Calculated properties

Sn interstitial in a-Ta50Si20N30, optimized from starting points in the largest free-volume pockets, avg. over sites / RPBE on r²SCAN geometries (remark: the same calculation in r2SCAN missed its lab check; a learned potential made the glass; single hops understate the barrier to diffusion) / lowest single-hop migration barrier: 1.68 eV / transition-state solution energy for the easiest hop, relative to bulk tin: 3.46 eV